[mBEEF] hcp elemental silver, +0.75% [11-20]/[0001] shear strain: density of states N(E) averaged over approximately E_F ± 0.2 eV = 0.270 states/eV per atom, ⟨v_F⟩ = 14.12 10⁵ m/s, strain energy = 0.035 meV atom⁻¹, τ_shear = 0.119 GPa
[DFT (LDA)] Y2CSe (#194): density of states N(E) averaged over approximately E_F ± 0.2 eV = 0.060 states/eV per atom
[BLYP] NbSiP (#129): density of states N(E) averaged over approximately E_F ± 0.2 eV = 0.268 states/eV per atom
[DFT (LDA)] ε1-Cu3Ge (Pmmn), -0.75% biaxial strain in the (001) plane: density of states N(E) averaged over approximately E_F ± 0.2 eV = 0.280 states/eV per atom
[r²SCAN+rVV10] La2AlTe (#123): density of states N(E) averaged over approximately E_F ± 0.2 eV = 0.792 states/eV per atom, ⟨v_F⟩ = 3.370 10⁵ m/s
[DFT-PBEsol] TiNbWCu (Pmmm): density of states N(E) averaged over approximately E_F ± 0.2 eV = 0.842 states/eV per atom, ⟨v_F⟩ = 3.761 10⁵ m/s, isotropic shear modulus μ (Hill approximation) = 70.77 GPa, Young's modulus (Voigt–Reuss–Hill average) = 189.3 GPa, Drude plasma energy ħω_p averaged over directions = 5.228 eV, direction-averaged resistivity scaling figure of merit (ρ_0λ) = 8.207 10⁻¹⁶ Ω m²
[DFT-PBEsol] Ba2WO4 (#139): density of states N(E) averaged over approximately E_F ± 0.2 eV = 0.362 states/eV per atom, isotropic shear modulus μ (Hill approximation) = 62.26 GPa, Young's modulus (Voigt–Reuss–Hill average) = 162.7 GPa, elastic modulus C11 = 296.1 GPa, elastic modulus C12 = 81.74 GPa, elastic modulus C13 = 78.64 GPa
[DFT-PBEsol] ScLa2Y (#123): density of states N(E) averaged over approximately E_F ± 0.2 eV = 1.442 states/eV per atom, ⟨v_F⟩ = 2.849 10⁵ m/s